Relaxed structures from a DFT study of these cases:
- an O vacancy with added F near the interface of SiO2 on the polar faces of Al0.25Ga0.75N
- an O vacancy near the interface of SiO2 on the polar faces of Al0.25Ga0.75N

They can include metastable forms and reference structures, such as a clean host or a free molecule. Learned potentials proposed many of the starting structures, and made any amorphous part.

A periodic cell (Al20FGa59H6N75O73Si33, net moment 1 μB), relaxed in r2SCAN:
267
Lattice="11.4786 0 0 -0.4415 11.4701 0 0.8757 -0.6175 24.9292" pbc="T T T"
N 8.479 7.206 0.456
N 2.269 8.853 0.465
N 4.6 11.067 0.606
N 9.38 4.173 0.669
N 6.217 4.907 0.736
N 3.277 5.726 0.708
N 0.141 6.456 0.701
N 5.402 7.943 0.681
N 1.009 3.404 0.849
N 10.728 9.576 0.85
N 7.766 10.335 0.828
N 1.841 0.42 0.895
N 10.346 1.147 0.927
N 7.202 1.918 0.871
N 4.105 2.708 0.972
Ga 8.008 5.429 1.228
Ga 10.272 7.724 1.223
Ga 4.073 9.304 1.226
Ga 6.776 0.096 1.349
Ga 3.715 0.859 1.312
Ga 11.13 4.711 1.334
Ga 1.902 7.037 1.267
Ga 7.201 8.528 1.295
Al 1.021 10.074 1.303
Ga 8.989 2.411 1.401
Ga 2.762 3.989 1.425
Al 4.999 6.185 1.37
Al 9.461 10.867 1.435
Al 0.564 1.671 1.468
Ga 5.887 3.185 1.499
N 8.017 5.465 3.224
N 10.258 7.732 3.205
N 7.142 8.496 3.245
N 4.089 9.234 3.224
N 1.082 9.991 3.212
N 6.758 0.099 3.298
N 3.707 0.864 3.288
N 0.606 1.659 3.328
N 8.956 2.421 3.343
N 11.152 4.703 3.279
N 4.989 6.23 3.272
N 1.958 7.024 3.253
N 9.426 10.807 3.307
N 5.894 3.22 3.411
N 2.789 4.013 3.36
Ga 1.931 0.339 3.878
Ga 10.303 1.138 3.925
Ga 4.105 2.667 3.938
Ga 1.014 3.452 3.945
Ga 9.373 4.226 3.915
Al 6.304 4.99 3.913
Al 3.247 5.761 3.908
Ga 0.149 6.494 3.868
Ga 8.498 7.234 3.881
Al 5.409 7.998 3.862
Al 2.366 8.769 3.885
Ga 10.762 9.511 3.862
Ga 7.642 10.283 3.909
Ga 4.557 11.031 3.914
Ga 7.192 1.886 3.96
N 1.926 0.348 5.824
N 6.313 4.984 5.81
N 3.222 5.769 5.811
N 0.178 6.462 5.843
N 8.51 7.255 5.835
N 5.402 8.035 5.776
N 2.393 8.748 5.812
N 10.762 9.521 5.811
N 10.303 1.124 5.857
N 7.177 1.847 5.895
N 4.103 2.661 5.878
N 0.985 3.458 5.875
N 9.431 4.227 5.863
N 7.607 10.316 5.864
N 4.587 11.014 5.881
Ga 8.965 2.409 6.446
Al 11.172 4.71 6.445
Al 1.918 6.994 6.424
Ga 10.29 7.747 6.445
Ga 9.413 10.792 6.432
Al 6.753 0.097 6.476
Ga 3.693 0.852 6.468
Ga 0.603 1.635 6.457
Ga 5.887 3.195 6.483
Ga 2.774 3.97 6.452
Ga 8.068 5.473 6.507
Ga 5 6.256 6.503
Ga 7.164 8.514 6.49
Al 4.131 9.262 6.453
Ga 1.047 10.037 6.453
N 11.18 4.68 8.329
N 1.927 6.973 8.329
N 6.754 0.114 8.37
N 3.673 0.896 8.42
N 0.642 1.588 8.398
N 8.967 2.391 8.364
N 5.862 3.228 8.439
N 2.811 3.928 8.389
N 10.267 7.766 8.391
N 4.171 9.234 8.371
N 1.059 10.097 8.429
N 9.42 10.778 8.364
N 8.029 5.448 8.458
N 5.054 6.249 8.499
N 7.127 8.484 8.455
Al 4.115 2.681 8.943
Ga 0.117 6.473 8.942
Ga 2.381 8.764 8.935
Al 1.958 0.389 9.012
Ga 10.301 1.109 8.954
Ga 7.203 1.909 9.025
Ga 1.03 3.402 9.017
Ga 9.412 4.171 9.002
Ga 3.268 5.693 9.041
Ga 10.743 9.537 9.032
Ga 7.644 10.288 8.995
Ga 4.559 11.05 9.027
Al 6.317 4.95 9.126
Ga 8.507 7.239 9.096
Al 5.42 8.01 9.155
N 4.088 2.723 10.783
N 10.301 1.122 10.853
N 9.438 4.101 10.909
N 0.156 6.496 10.866
N 2.353 8.71 10.905
N 7.68 10.288 10.909
N 1.996 0.403 10.96
N 7.259 1.907 10.984
N 1.002 3.315 10.957
N 3.201 5.73 11.032
N 8.535 7.232 11.038
N 10.777 9.571 11.022
N 4.542 11.025 11
N 6.324 4.918 11.081
N 5.351 8.069 11.145
Al 1.873 6.961 11.227
Ga 1.101 10.075 11.393
Ga 6.79 0.106 11.54
Ga 3.818 0.991 11.519
Al 0.554 1.551 11.521
Al 9.029 2.37 11.545
Ga 11.202 4.669 11.493
Ga 9.412 10.843 11.527
Ga 5.821 3.073 11.579
Ga 2.749 3.888 11.656
Ga 8.165 5.396 11.652
Ga 10.321 7.737 11.733
Ga 7.224 8.534 11.679
Al 3.976 9.346 11.704
Ga 4.991 6.201 11.795
O 5.066 1.907 13.025
O 11.753 0.942 13.128
O 9.344 2.131 13.234
H 2.797 3.749 13.174
O 11.42 5.078 13.241
H 10.549 7.86 13.243
O 3.026 9.729 13.211
O 6.943 -0.134 13.313
O 8.72 5.204 13.358
O 7.585 8.885 13.447
O 5.064 5.916 13.607
O 9.121 11.034 13.611
Si 10.342 1.069 13.915
Si 7.566 10.379 14.03
Si 10.113 5.167 14.166
Si 5.218 2.151 14.647
O 3.341 7.561 14.592
Si 3.186 9.154 14.74
O 6.412 3.275 14.781
Si 4.22 6.243 14.944
O 10.136 6.477 15.146
O 3.755 2.601 15.172
O 10.181 3.945 15.218
O 3.083 5.122 15.248
O 4.564 9.772 15.262
O 10.712 1.423 15.438
O 5.595 0.876 15.552
O 7.041 10.444 15.581
O 1.192 3.203 15.674
Si 2.734 3.66 15.839
O 1.974 9.405 15.792
O 7.809 5.443 15.888
Si 11.111 2.903 15.993
Si 5.505 10.841 15.998
Si 7.159 3.939 16.071
Si 8.974 6.564 16.247
O 5.125 6.484 16.305
O 8.607 8.146 16.41
O 9.068 10.796 16.386
O 8.169 2.867 16.742
O 11.05 9.303 16.788
Si 9.457 9.364 17.075
O 5.963 4.162 17.15
Si 1.137 9.239 17.178
O 2.982 3.702 17.416
O 10.665 2.973 17.561
Si 5.631 5.67 17.645
O 5.246 10.63 17.558
O 9.515 6.153 17.722
O 1.32 7.823 17.969
Si 9.115 2.875 18.07
O 1.601 10.459 18.162
O 6.954 6.201 18.462
O 4.415 5.566 18.696
O 9.212 9.404 18.678
Si 3.164 4.534 18.766
O 8.95 1.511 18.905
Si 8.469 5.721 18.885
O 8.623 4.109 19.019
Si 5.484 -0.438 19.101
O 1.865 5.441 19.075
O 4.554 0.893 19.178
Si 1.492 6.984 19.359
O 6.945 -0.054 19.613
Si 1.693 -0.453 19.66
O 3.423 3.377 19.844
O 11.152 10.83 19.85
O 2.125 1.085 19.933
O 4.431 9.735 19.879
Si 8.238 0.717 20.112
Si 3.583 1.802 20.116
Si 9.785 10.011 20.068
O 8.942 6.449 20.238
O 2.714 7.684 20.154
O 11.611 6.908 20.258
O 9.221 -0.393 20.734
Si 3.253 9.076 20.778
O 2.021 10.132 20.777
Si 10.191 7.159 20.986
O 9.982 8.757 21.058
F 7.863 1.789 21.203
O 4.258 1.853 21.579
O 5.782 -0.234 22.129
O 3.635 8.743 22.327
O 10.104 6.545 22.517
Si 5.205 1.156 22.659
O 5.35 4.229 23.187
O 1.543 7.325 23.244
O 6.155 8.656 23.155
O 11.444 4.322 23.263
O 2.742 4.713 23.331
O 10.198 1.94 23.357
O 8.754 4.111 23.363
O 7.4 6.292 23.38
O 1.539 0.904 23.509
O 6.352 1.951 23.486
O 4.665 6.631 23.537
O 8.738 8.383 23.506
O 8.172 -0.521 23.595
Si 8.954 6.8 23.638
Si 2.661 8.405 23.593
Ga 5.991 10.378 23.567
O 10.324 10.38 23.593
Ga 6.997 3.727 23.719
Ga 1.18 5.585 23.675
O 1.919 9.868 23.709
O 4.11 0.602 23.794
Si 10.187 3.483 23.778
Si 4.195 5.092 23.829
Si 6.139 7.252 23.83
Ga 11.267 0.617 23.876
Si 8.85 9.897 23.983
Si 2.673 -0.058 24.068
H 8.034 1.269 24.776
H 1.916 2.766 24.753
H 11.558 9.058 24.758
H 5.105 2.133 24.889

A periodic cell (Al20FGa59H6N75O73Si33, net moment 1 μB), relaxed in r2SCAN:
267
Lattice="11.4786 0 0 -0.4415 11.4701 0 0.8757 -0.6175 24.9292" pbc="T T T"
N 8.453 7.23 0.476
N 2.269 8.818 0.462
N 9.401 4.187 0.681
N 3.296 5.718 0.718
N 0.146 6.445 0.706
N 5.385 7.956 0.7
N 4.582 11.067 0.736
N 4.103 2.663 0.838
N 1.02 3.388 0.831
N 6.237 4.937 0.758
N 10.688 9.566 0.84
N 7.725 10.373 0.803
N 1.864 0.386 0.852
N 10.368 1.139 0.884
N 7.211 1.926 0.866
Ga 10.261 7.713 1.224
Ga 3.693 0.841 1.344
Ga 11.153 4.698 1.349
Ga 8.031 5.443 1.256
Ga 1.907 7.022 1.278
Ga 7.181 8.558 1.301
Ga 4.056 9.301 1.268
Al 1.005 10.051 1.267
Ga 6.754 0.116 1.376
Al 0.59 1.639 1.424
Ga 9.007 2.406 1.377
Ga 5.871 3.181 1.444
Ga 2.785 3.961 1.387
Al 5.005 6.202 1.388
Al 9.436 10.873 1.404
N 8.023 5.464 3.241
N 10.255 7.724 3.207
N 1.074 9.982 3.196
N 6.758 0.107 3.324
N 3.694 0.875 3.307
N 0.608 1.646 3.298
N 8.961 2.418 3.329
N 2.801 3.998 3.329
N 11.161 4.694 3.288
N 4.991 6.233 3.284
N 1.956 7.014 3.261
N 7.138 8.506 3.254
N 4.08 9.229 3.259
N 9.415 10.808 3.285
N 5.88 3.219 3.371
Ga 1.92 0.33 3.878
Ga 10.306 1.134 3.915
Ga 4.107 2.667 3.949
Ga 1.024 3.433 3.932
Ga 9.379 4.218 3.919
Al 6.302 4.982 3.909
Al 3.247 5.749 3.903
Ga 0.145 6.488 3.875
Ga 8.494 7.238 3.892
Al 5.407 8 3.88
Al 2.354 8.764 3.893
Ga 10.753 9.512 3.85
Ga 7.641 10.292 3.923
Ga 4.551 11.036 3.922
Ga 7.191 1.897 3.954
N 1.919 0.344 5.825
N 6.312 4.977 5.81
N 3.219 5.758 5.808
N 8.506 7.255 5.847
N 5.402 8.032 5.79
N 2.385 8.743 5.82
N 10.754 9.52 5.804
N 10.303 1.12 5.854
N 7.176 1.853 5.896
N 4.103 2.659 5.888
N 0.985 3.448 5.869
N 9.429 4.221 5.868
N 0.17 6.457 5.851
N 7.608 10.318 5.88
N 4.582 11.016 5.892
Al 11.171 4.7 6.449
Al 1.913 6.985 6.423
Ga 9.416 10.789 6.448
Al 6.75 0.1 6.482
Ga 3.683 0.848 6.479
Ga 0.6 1.629 6.469
Ga 8.966 2.405 6.453
Ga 5.885 3.195 6.495
Ga 2.768 3.964 6.46
Ga 8.066 5.469 6.514
Ga 4.998 6.25 6.504
Ga 10.288 7.75 6.456
Ga 7.162 8.514 6.505
Al 4.126 9.262 6.456
Ga 1.036 10.036 6.455
N 11.175 4.669 8.336
N 1.921 6.961 8.326
N 6.75 0.114 8.383
N 3.661 0.89 8.439
N 0.639 1.581 8.415
N 8.966 2.388 8.375
N 2.802 3.921 8.397
N 10.266 7.774 8.406
N 4.168 9.235 8.373
N 1.054 10.097 8.423
N 9.428 10.773 8.387
N 5.856 3.231 8.452
N 8.025 5.447 8.472
N 5.051 6.247 8.504
N 7.123 8.485 8.472
Ga 0.108 6.466 8.94
Ga 2.369 8.761 8.918
Al 1.946 0.371 9.047
Ga 10.299 1.107 8.976
Ga 7.199 1.912 9.033
Al 4.108 2.679 8.952
Ga 1.024 3.393 9.039
Ga 9.408 4.168 9.02
Ga 3.266 5.686 9.041
Ga 7.647 10.288 9.008
Ga 4.552 11.046 9.033
Al 6.312 4.954 9.144
Ga 8.505 7.243 9.11
Ga 10.765 9.54 9.075
Al 5.412 8.009 9.16
N 4.08 2.727 10.793
N 10.294 1.12 10.883
N 9.429 4.101 10.933
N 0.145 6.489 10.864
N 2.352 8.687 10.855
N 7.685 10.292 10.929
N 1.983 0.386 11
N 7.25 1.915 10.986
N 0.99 3.307 10.986
N 3.197 5.722 11.033
N 4.527 11.021 11.029
N 6.312 4.931 11.111
N 8.528 7.243 11.054
N 10.816 9.577 11.077
Al 1.866 6.953 11.193
N 5.335 8.075 11.16
Ga 6.788 0.114 11.542
Ga 3.794 0.998 11.507
Ga 11.195 4.671 11.517
Ga 9.426 10.833 11.539
Al 0.545 1.538 11.565
Al 9.017 2.368 11.569
Ga 5.815 3.08 11.595
Ga 1.166 10.048 11.57
Ga 2.741 3.891 11.672
Ga 8.161 5.406 11.674
Ga 10.324 7.739 11.745
Ga 7.212 8.541 11.698
Al 3.934 9.331 11.668
Ga 4.969 6.21 11.823
O 5.078 1.976 13.051
O 2.675 9.718 13.118
O 11.716 0.945 13.181
H 2.793 3.787 13.193
O 6.958 -0.058 13.313
O 9.316 2.127 13.261
O 11.416 5.134 13.255
H 10.539 7.853 13.258
O 8.721 5.246 13.384
O 7.526 8.914 13.467
O 4.984 6.005 13.654
O 9.093 11.031 13.766
Si 10.304 1.076 13.972
Si 7.508 10.406 14.063
Si 10.115 5.227 14.19
O 3.287 7.672 14.646
Si 5.229 2.26 14.662
Si 3.028 9.257 14.686
O 6.417 3.392 14.777
O 4.426 10.024 14.875
Si 4.162 6.342 15.002
O 3.766 2.714 15.182
O 10.198 3.993 15.226
O 10.132 6.542 15.173
O 3.032 5.217 15.343
O 10.652 1.453 15.504
O 5.62 0.998 15.584
O 6.923 10.46 15.588
O 1.193 3.223 15.726
Si 2.727 3.724 15.894
O 7.785 5.584 15.894
O 1.949 9.546 15.852
Si 5.37 10.892 15.859
Si 11.101 2.944 16.026
Si 7.155 4.068 16.066
Si 8.984 6.659 16.287
O 5.081 6.592 16.36
O 8.679 8.259 16.517
O 10.986 9.615 16.644
O 8.171 3.012 16.745
O 5.952 4.266 17.141
Si 1.027 9.382 17.191
Si 9.532 9.377 17.341
O 4.812 10.516 17.333
O 3.006 3.709 17.472
O 10.657 3.058 17.59
O 8.694 10.745 17.593
Si 5.626 5.756 17.68
O 9.507 6.176 17.744
O 1.151 7.928 17.951
Si 9.099 2.964 18.085
O 1.467 10.55 18.254
O 6.959 6.271 18.503
Si 3.185 4.565 18.813
O 4.432 5.603 18.751
O 9.928 8.916 18.849
Si 5.373 -0.461 18.868
Si 8.504 0.021 18.909
O 8.908 1.57 18.853
Si 8.477 5.781 18.934
O 6.926 -0.139 19.042
O 1.878 5.503 19.026
O 4.561 0.931 19.084
O 8.629 4.169 19.078
Si 1.447 7.039 19.308
Si 1.688 -0.37 19.782
O 3.482 3.412 19.913
O 4.425 9.825 19.883
O 2.705 7.762 20.03
O 2.215 1.135 20.063
Si 3.693 1.825 20.14
O 11.163 10.967 20.136
Si 9.978 9.87 20.173
O 8.642 10.761 20.242
O 8.96 6.519 20.285
O 11.634 6.895 20.297
Si 3.243 9.102 20.749
F 6.907 2.299 20.776
O 2.026 10.156 20.829
Si 10.236 7.159 21.064
O 10.119 8.758 21.316
O 4.532 1.741 21.548
O 6.328 -0.039 21.935
Si 6.107 1.613 21.954
O 3.602 8.724 22.29
O 10.107 6.538 22.586
O 5.382 4.201 23.217
O 11.52 4.268 23.241
O 1.599 7.213 23.174
O 6.735 2.105 23.342
O 5.989 8.78 23.281
O 10.229 1.961 23.383
O 8.857 4.267 23.399
O 2.784 4.631 23.359
O 7.341 6.334 23.382
O 1.662 0.792 23.472
O 4.653 6.621 23.526
O 8.639 8.397 23.516
O 10.131 10.49 23.502
O 7.92 -0.523 23.641
O 4.312 -0.1 23.602
Si 2.653 8.331 23.571
Ga 5.591 10.522 23.647
Ga 7.092 3.925 23.746
Ga 1.228 5.522 23.689
Si 8.921 6.81 23.661
Ga 11.343 0.62 23.831
Si 10.237 3.508 23.794
Si 4.221 5.073 23.844
O 1.774 9.707 23.752
Si 6.086 7.328 23.853
Si 8.698 9.939 23.947
Si 2.773 -0.246 23.996
H 5.054 2.048 24.745
H 1.929 2.767 24.735
H 11.542 9.03 24.746
H 8.036 1.276 24.769

A periodic cell (Al20FGa59H6N75O73Si33, net moment 1 μB), relaxed in r2SCAN:
267
Lattice="11.4786 0 0 -0.4415 11.4701 0 0.8757 -0.6175 24.9292" pbc="T T T"
N 8.488 7.175 0.487
N 2.285 8.835 0.461
N 4.619 11.058 0.591
N 9.396 4.154 0.686
N 6.233 4.891 0.748
N 3.285 5.713 0.731
N 0.151 6.441 0.717
N 5.413 7.93 0.69
N 7.778 10.328 0.845
N 1.877 0.415 0.874
N 10.37 1.131 0.933
N 7.219 1.901 0.869
N 1.027 3.392 0.856
N 10.747 9.563 0.854
N 4.127 2.692 0.953
Ga 10.285 7.711 1.239
Ga 4.087 9.296 1.225
Ga 3.741 0.845 1.319
Ga 11.146 4.695 1.349
Ga 8.024 5.406 1.255
Ga 1.91 7.025 1.282
Ga 7.214 8.515 1.307
Al 1.043 10.067 1.298
Ga 6.787 0.083 1.359
Ga 9.008 2.39 1.409
Ga 2.78 3.97 1.437
Al 5.013 6.171 1.382
Al 9.479 10.855 1.443
Al 0.588 1.655 1.467
Ga 5.904 3.168 1.503
N 8.032 5.451 3.245
N 10.272 7.723 3.219
N 4.104 9.227 3.226
N 1.099 9.986 3.21
N 6.772 0.089 3.307
N 3.725 0.855 3.291
N 0.625 1.645 3.329
N 11.168 4.69 3.293
N 5.004 6.22 3.283
N 1.97 7.014 3.265
N 7.157 8.486 3.258
N 9.442 10.797 3.316
N 8.972 2.406 3.352
N 5.907 3.207 3.415
N 2.806 3.998 3.368
Ga 1.948 0.33 3.888
Ga 10.322 1.125 3.937
Ga 9.389 4.211 3.931
Al 6.318 4.978 3.926
Al 3.261 5.75 3.916
Ga 0.161 6.483 3.883
Ga 8.512 7.224 3.897
Al 5.423 7.989 3.871
Al 2.38 8.762 3.891
Ga 10.78 9.503 3.872
Ga 7.66 10.274 3.922
Ga 4.572 11.021 3.926
Ga 7.208 1.875 3.973
Ga 4.121 2.655 3.953
Ga 1.029 3.437 3.956
N 1.941 0.342 5.832
N 6.327 4.976 5.821
N 3.235 5.759 5.818
N 5.416 8.03 5.784
N 2.407 8.742 5.817
N 10.779 9.516 5.819
N 10.321 1.115 5.87
N 7.193 1.841 5.908
N 4.117 2.652 5.891
N 0.997 3.447 5.886
N 9.444 4.217 5.877
N 0.189 6.454 5.856
N 8.525 7.249 5.851
N 7.625 10.312 5.878
N 4.601 11.01 5.891
Al 1.93 6.987 6.43
Al 6.768 0.089 6.49
Ga 3.702 0.843 6.487
Ga 0.619 1.625 6.481
Ga 8.983 2.4 6.463
Ga 5.901 3.189 6.495
Ga 2.784 3.962 6.465
Al 11.186 4.7 6.461
Ga 8.082 5.466 6.521
Ga 5.013 6.25 6.511
Ga 10.306 7.746 6.464
Ga 7.178 8.509 6.503
Al 4.143 9.257 6.462
Ga 1.06 10.034 6.467
Ga 9.434 10.783 6.455
N 11.191 4.672 8.344
N 1.938 6.966 8.331
N 6.767 0.109 8.385
N 3.679 0.889 8.441
N 0.657 1.579 8.424
N 8.984 2.385 8.382
N 5.872 3.228 8.449
N 2.818 3.922 8.4
N 10.285 7.774 8.411
N 4.183 9.233 8.377
N 1.075 10.097 8.436
N 9.445 10.77 8.39
N 8.042 5.445 8.473
N 5.066 6.248 8.506
N 7.139 8.483 8.468
Ga 0.128 6.469 8.95
Ga 2.388 8.76 8.938
Ga 10.317 1.104 8.984
Ga 7.215 1.909 9.032
Al 4.124 2.678 8.952
Ga 1.039 3.394 9.044
Ga 9.424 4.167 9.024
Ga 3.278 5.688 9.045
Ga 7.666 10.285 9.009
Ga 4.569 11.045 9.038
Al 1.966 0.375 9.058
Al 6.328 4.951 9.139
Ga 8.523 7.242 9.107
Ga 10.782 9.54 9.082
Al 5.429 8.01 9.162
N 4.096 2.728 10.789
N 10.311 1.12 10.887
N 9.445 4.101 10.934
N 0.164 6.495 10.871
N 2.37 8.69 10.883
N 7.704 10.291 10.925
N 2.003 0.396 11.011
N 7.265 1.914 10.983
N 1.003 3.311 10.988
N 3.21 5.723 11.032
N 8.548 7.243 11.045
N 4.546 11.026 11.021
N 6.328 4.929 11.097
N 10.833 9.581 11.081
Al 1.883 6.954 11.22
N 5.353 8.077 11.155
Ga 6.805 0.112 11.533
Ga 3.822 1.003 11.53
Ga 11.209 4.676 11.52
Al 0.558 1.545 11.575
Al 9.03 2.368 11.566
Ga 5.83 3.081 11.588
Ga 1.182 10.06 11.564
Ga 9.44 10.834 11.554
Ga 2.758 3.889 11.664
Ga 8.172 5.408 11.66
Ga 10.338 7.741 11.75
Ga 7.23 8.537 11.686
Al 3.961 9.343 11.683
Ga 4.988 6.209 11.806
O 5.083 1.959 13.036
O 2.764 9.778 13.137
O 11.72 0.963 13.194
H 2.805 3.763 13.182
O 6.953 -0.09 13.302
O 9.306 2.119 13.258
O 11.416 5.155 13.253
H 10.545 7.858 13.263
O 8.715 5.26 13.37
O 7.556 8.895 13.452
O 5.016 5.973 13.627
O 9.104 11.027 13.735
Si 10.3 1.078 13.973
Si 7.521 10.387 14.044
Si 10.107 5.234 14.179
O 3.275 7.647 14.536
Si 5.223 2.221 14.656
Si 3.071 9.237 14.688
O 6.439 3.322 14.798
Si 4.145 6.325 14.939
O 4.486 9.91 15.001
O 3.765 2.713 15.156
O 10.176 3.981 15.186
O 2.995 5.211 15.236
O 10.115 6.533 15.179
O 5.534 0.923 15.547
O 10.622 1.452 15.512
O 1.17 3.201 15.622
O 6.966 10.442 15.568
Si 2.692 3.726 15.804
O 1.965 9.493 15.841
O 7.737 5.592 15.862
Si 5.429 10.864 15.912
Si 11.088 2.953 15.997
Si 7.146 4.061 16.072
O 5.027 6.578 16.317
Si 8.939 6.659 16.264
O 8.645 8.261 16.47
O 10.983 9.571 16.585
O 8.217 3.093 16.783
O 5.914 4.255 17.117
Si 1.01 9.332 17.155
Si 9.522 9.371 17.282
O 2.919 3.764 17.384
O 4.959 10.479 17.42
O 8.745 10.763 17.515
F 7.287 0.79 17.573
O 10.698 3.129 17.57
Si 5.563 5.747 17.642
O 9.437 6.184 17.732
O 1.111 7.879 17.913
Si 9.154 3.019 18.118
O 1.438 10.482 18.243
O 6.886 6.261 18.478
Si 8.423 0.165 18.696
Si 3.098 4.581 18.741
O 4.348 5.617 18.694
O 9.892 8.887 18.791
O 9.061 1.642 18.946
Si 8.406 5.796 18.921
O 1.788 5.49 19.026
Si 4.884 10.931 18.958
O 4.503 0.845 19.118
O 8.624 4.198 19.117
Si 1.353 7.025 19.295
O 6.89 -0.184 19.42
Si 1.647 -0.413 19.756
O 3.398 3.395 19.789
O 4.401 9.668 19.841
O 2.11 1.127 19.954
Si 3.581 1.822 20.071
O 2.577 7.746 20.067
Si 9.878 9.866 20.095
O 8.594 10.828 20.059
O 11.139 10.876 20.146
O 8.844 6.55 20.275
O 11.524 6.92 20.266
Si 3.206 9.053 20.763
O 2.077 10.209 20.826
Si 10.128 7.176 21.038
O 9.938 8.773 21.276
O 4.339 1.867 21.492
O 5.784 -0.278 22.077
O 3.619 8.647 22.28
O 10.078 6.492 22.541
Si 5.252 1.146 22.589
O 6.133 8.629 23.155
O 5.329 4.152 23.252
O 11.46 4.293 23.279
O 1.523 7.318 23.266
O 6.453 1.921 23.356
O 10.203 1.913 23.384
O 8.771 4.097 23.381
O 2.741 4.702 23.351
O 7.391 6.249 23.399
O 1.554 0.884 23.501
O 4.68 6.59 23.543
Ga 6.019 10.364 23.535
O 8.202 -0.563 23.557
O 8.714 8.333 23.579
Si 2.671 8.377 23.586
O 10.341 10.346 23.622
O 4.138 0.63 23.729
Ga 7.013 3.71 23.728
Ga 1.178 5.572 23.69
Si 8.947 6.748 23.674
O 1.982 9.863 23.69
Si 10.202 3.459 23.796
Si 6.143 7.23 23.841
Ga 11.286 0.59 23.881
Si 4.194 5.064 23.859
Si 2.715 -0.057 24.044
Si 8.865 9.861 24
H 8.058 1.253 24.772
H 1.933 2.764 24.759
H 11.569 9.04 24.763
H 5.089 2.12 24.868
